| compound | space group | system | method | remark | surface energy per unit area [J m-2] |
|---|---|---|---|---|---|
| (101) FeCo4Al surface | C2/m | - | r²SCAN | - | 2.38 |
| (10-11) NaSr3RuO6 surface | R-3c | - | r²SCAN | may be polar | 1.24 |
| (211) Zr3Cu3C surface | Fd-3m | - | r²SCAN | - | 1.97 |
| ThNi2H6 | P6/mmm | (11-20) surface, no spin | r²SCAN | - | 1.10 |
| Rb4HgS3 | Cc | (001) surface | r²SCAN | - | 0.21 |
| (11-21) DyMn6GaGe5 surface | P-6m2 | - | r²SCAN | - | 1.38 |
| (11-26) AgTaF6 surface | R-3 | - | r²SCAN+rVV10 | - | 0.28 |
| (10-10) CaPt2Si surface | P6_222 | - | r²SCAN | - | 1.40 |
| chalcopyrite ZnSnP2 | I-42d | (103) surface | r²SCAN | - | 0.91 |
| (210) SnI2Br2 surface | C2/c | - | r²SCAN+rVV10 | - | 0.12 |
| (110) Y3Pd surface | Pnma | - | r²SCAN | - | 1.12 |
| (010) CuMnTeO6 surface | Pc | - | r²SCAN | - | 1.09 |
| TiVGeC | P-3m1 | (01-11) surface | r²SCAN | - | 2.09 |
| (11-2) ZnCrF5 surface | C2/c | - | r²SCAN+U | - | 0.58 |
| IrO2 | P42/mnm | (310) surface | r²SCAN | - | 2.27 |
| PdAu | R-3m | (10-11) surface | r²SCAN | - | 1.50 |